Calculated properties

The band of the antisymmetric deformation of CH3 bonded to N (4 modes per cell) at the reacting site after the step O-HfCl3* + Me2NNH2 → O-HfCl2(NHNMe2)* + HCl (earlier: HfCl4 binds at O-H and loses Cl as HCl) on α-cristobalite SiO$_{2}$(101) surface with 4.9 single silanol groups per nm² (1.6 nm² cell) was studied in r2SCAN+rVV10 (remark: such values missed their lab check in r2SCAN+rVV10; the product may have lower forms), where its harmonic wavenumber (intensity-weighted mean) equals 1488 cm-1 and its harmonic wavenumber with D in place of H equals 1073 cm-1.